Crystal  Symmetry  Theory  Remark  Formation energy [eV/atom]
TaNb3Co8  R3m  PBEsol  doubtful: it includes the strain energy of another functional's geometry  -0.21